According to HSE06 on r²SCAN geometries, an O atom (bonded to 1 Ga and 3 Zn; 3.12 Å from the defect) at an O vacancy (charge +2; the missing O was bonded to 2 Ga and 2 Zn; nearest metals Zn at 1.6 Å, Zn at 2.1 Å, Ga at 2.4 Å, Ga at 2.9 Å and Zn at 3.1 Å) in a-GaZnO (Ga:Zn = 1:2) (remark: such values missed their lab check; a learned potential made the glass; includes a lasting rearrangement of the glass) has a C_Q (e²qQ/h) of ¹⁷O of -2.92 MHz. According to r²SCAN ΔSCF on r²SCAN+rVV10 geometries, a Mo atom (bonded to 6 F) of intact adsorbed MoF6 on Mo(110), with half a layer of O in threefold hollows (2×1) (coverage 0.89 per nm²) (remark: its lab check passed, but had no case like this; partly dissociated, with a bond stretched by over 18%; at best metastable, as a reacted form is lower; a bond of the surface opens; about the mean of a spin-split line; less sure for a transition metal in a compound) has a Mo 3d5/2 binding energy (referenced to the Fermi level, calibrated to one measured line) of 229.41 eV, a Mo 3d5/2 core-level shift with respect to the substrate line of 1.51 eV, a Mo 3d5/2 XPS shift due to initial-state effects, measured from the substrate's own peak of 1.90 eV and a final-state (screening) contribution to the Mo 3d5/2 binding energy shift from the substrate line of -0.39 eV. According to r²SCAN, a S interstitial in nickel monosilicide (space group Pnma) (most stable site, S takes a site of Ni and pushes that atom out, S next to 2 Ni and 4 Si, host Ni displaced off the lattice sites) has a Bader charge on S of -1.33 e and a volume of the S atom's Bader basin of 16.7 Å^3. According to ωB97X-D3(BJ), gaseous SnCl2(NMe2)2⁺ (doublet, cation of: dichlorobis(dimethylamido)tin) has a N–Sn–N angle of 104 degrees. According to HSE, wurtzite AlN with Be on 12.5% of the cation sites and compensating vacancies on 4.17% of the N sites (stress-free, one quasi-random Al42Be6N46 cell) has a κ⊥ (static, perpendicular to c, fixed strain) of 7.63 and a clamped static relative permittivity along the c axis of 9.19. According to rev-vdW-DF2 on r²SCAN+rVV10 geometries, single Cu atom on freestanding pristine monolayer MoS2 in the 1H phase (remark: the same calculation in r2SCAN+rVV10 missed its lab check) has a binding energy at the global-minimum site with respect to the free atom, positive if bound of 1.36 eV and a saddle-point energy for permeation relative to the free atom of 2.81 eV. At the ωB97M-V//PBE0-D3(BJ) level, the gas-phase reaction GaH2Cl → GaHCl + H (remark: not checked against measurements) shows a BDE_298 of 327.3 kJ/mol, a ΔGr at 298 K and 1 bar of 291 kJ/mol, a ΔGr at 500 K and 1 bar of 266 kJ/mol and a ΔGr at 700 K and 1 bar of 241 kJ/mol. According to PBE0-D3(BJ)//ωB97X-D3(BJ), H⁻ formation from gaseous AlH2(NCO) by electron-induced ion-pair dissociation, leaving AlH(NCO)⁺ (remark: not checked against measurements) has a thermochemical threshold at 0 K of 10.20 eV. At the rev-vdW-DF2 level, Ge on Sn's site in free-standing monolayer 1T-SnS2 (remark: not checked against measurements) shows a formation energy when neutral (from diamond-structure Ge and α-Sn) of 0.71 eV. According to HSE, an Al interstitial in hafnon (hafnium(IV) silicate) (in the lowest form on its migration path) (remark: not checked against measurements) has a lowest principal value of the elastic dipole tensor for q = +3, EF = E_VBM (positive = expansive) of 7.0 eV, a P2 (principal elastic dipole components ordered P1 ≤ P2 ≤ P3, positive = expansive), q = +3, EF = E_VBM of 11.6 eV and a largest principal value of the elastic dipole tensor in charge state +3 with the Fermi level at the VBM (positive for lattice expansion) of 19.7 eV. At the GGA-PBEsol level, the 8-formula-unit anatase TiO2 cell containing 1 Mg_Ti and 2 F_O (lowest arrangement found, stress-free, space group Cm, the ideal anatase cell's axes a ≤ b) (remark: not checked against measurements) shows a unit-cell dimension a of 3.766 Å, a lattice constant b of 3.842 Å, a unit-cell edge length c of 9.542 Å, a cell volume per formula unit of 34.51 Å^3 and a max(abs(α − 90°), abs(β − 90°), abs(γ − 90°)) of 0.1 degrees. According to r²SCAN+rVV10, one Mo atom on unsupported 1T-PtSe2 monolayer with one missing Pt atom (where it lands from above) (remark: this method missed its lab check) has a vertical displacement from the sheet midplane, upward positive of 2.47 Å. According to ωB97M-V/SMD//B3LYP-D4, the second transition state in the aqueous cleavage of the Si-N bond of Si(NH2)3-NHCH3 (a cluster model of SiCN) by H3PO4 (3 further explicit waters, etchant at 1 mol/L, associative path; at this point: H transfer) has a bond order (Wiberg) of the Si–N linkage to the departing fragment of 0.48, an IAO net charge q(Si) of the central atom of 1.74 e and an IAO atomic charge on the departing N atom of -0.63 e. According to HSE, interstitial H near the interface of SiO2 on Si0.75Ge0.25(001) strained to Si (6.8 Å into the Si0.75Ge0.25 from interface 2, bonded to 1 Ge + 1 Si at charge +1, bonded to 1 Si at charge -1) (remark: one site in one model) has a total spin moment in charge state 0 of 1 μ_B, a d(H–Si), shortest bond of the H atom, q = 0 of 1.597 Å, an IAO partial charge on H (charge state 0) of -0.10 e and a largest local magnetic moment by Hirshfeld analysis, on Ge, charge state 0 of 0.18 μ_B. At the r²SCAN+rVV10 level, the reaction SiH3(NiPr2) → SiH3* + NiPr2* (dissociative adsorption) on clean Ir(111) (1.02 nm² cell) (remark: not checked against measurements; a structure isn't fully relaxed; crowded by its periodic images; other bonds change too) shows an energy of the product relative to the separated reactants of -2.69 eV. At the transition-state theory on HSE06-D3(BJ)//r²SCAN+rVV10 level, the reaction Ru(tmm)(CO)3 → Ru(tmm)(CO)2* + CO (Ru(tmm)(CO)3 = tricarbonyl(trimethylenemethane)ruthenium) at a full inhibitor layer of acetylacetone (enol) (bound by Hacac + OH* → C5H7O2* + H2O; 2.8 per nm²), less one molecule per cell, on wurtzite-type CoO(0001) surface with a bridging OH coverage of 5.7 nm⁻² (model of the native oxide of Co) (1.40 nm² cell, gas at 10 Pa) (remark: not checked against measurements; from a constrained structure, not a true saddle; with estimated vibrations) shows a log₁₀ of the net reaction rate per surface site (s⁻¹) at 150 °C, side reactions ignored of -17.5, a log₁₀ of the net reaction rate per surface site (s⁻¹) at 250 °C, side reactions ignored of -14.3 and a log₁₀ of the net reaction rate per surface site (s⁻¹) at 350 °C, side reactions ignored of -12.0.